Simulation summary

- ScVO4 (space group Cmcm), Hf substituting for V, 1 in 6: r²SCAN net magnetic moment of the simulation cell (spin only) 1 Bohr magnetons, largest on-site spin moment 0.320 Bohr magnetons
- Zn2Cd4SeTe5 (space group P1, No. 1), Ga_Cd defect (site 3 of 4), 1 in every 8 substituted: r²SCAN+rVV10 (remark: doubtful: the moment doesn't fit the electron count, so bands are partly filled on this k-mesh) net magnetic moment of the simulation cell (spin only) 0.667 Bohr magnetons, largest on-site spin moment 0.162 Bohr magnetons
- Zn4BeS5 (space group I-4m2, No. 119), Cu_Zn defect (site 2 of 2), 1 in every 20 substituted: r²SCAN+D3(BJ)-ATM net magnetic moment of the simulation cell (spin only) 1 Bohr magnetons, largest on-site spin moment 0.399 Bohr magnetons
- orthorhombic CuGeO3, Ag_Ge defect, 1 in every 8 substituted: r²SCAN+D3(BJ) (remark: not the ground state) net magnetic moment of the simulation cell (spin only) 5 Bohr magnetons, largest on-site spin moment 0.698 Bohr magnetons
- AlLiP2S6, Pb_P defect in a sheet, 1 in every 8 substituted: optB88-vdW net magnetic moment of the simulation cell (spin only) 0.994 Bohr magnetons, largest on-site spin moment 0.208 Bohr magnetons
- VZnSc2O6 (space group P1, No. 1), Va_Sc^{×} defect (site 2 of 2), 30 atoms per supercell: r²SCAN net magnetic moment of the simulation cell (spin only) 0.000 Bohr magnetons, largest on-site spin moment 0.000 Bohr magnetons
- Mg2C (space group Fm-3m), Y substituting for Mg, 1 in 32: EV93 (remark: doubtful: the moment doesn't fit the electron count, so bands are partly filled on this k-mesh) net magnetic moment of the simulation cell (spin only) 0.772 Bohr magnetons, largest on-site spin moment 0.049 Bohr magnetons
- Hf2SrBa2O7 (space group I4/mmm, No. 139), La_Ba defect, 1 in every 4 substituted: r²SCAN (remark: doubtful) net magnetic moment of the simulation cell (spin only) 0.250 Bohr magnetons, largest on-site spin moment 0.074 Bohr magnetons
- thortveitite-type Y2Si2O7, Nb_Si defect, 1 in every 6 substituted: r²SCAN+D3(BJ) net magnetic moment of the simulation cell (spin only) 1 Bohr magnetons, largest on-site spin moment 0.449 Bohr magnetons
- PbAgBr3 (space group Pm, No. 6), Va_Br^{×} defect (site 1 of 3), 35 atoms per supercell: LDA net magnetic moment of the simulation cell (spin only) 1 Bohr magnetons, largest on-site spin moment 0.448 Bohr magnetons
- InTlK2O4 (space group P2/m, No. 10), Zn_In defect, 1 in every 4 substituted: GGA-PBEsol net magnetic moment of the simulation cell (spin only) 0.995 Bohr magnetons, largest on-site spin moment 0.146 Bohr magnetons
- hexagonal YGaO3 (space group P63cm), Mn substituting for Ga, 1 in 6: LDA net magnetic moment of the simulation cell (spin only) 4 Bohr magnetons, largest on-site spin moment 3.803 Bohr magnetons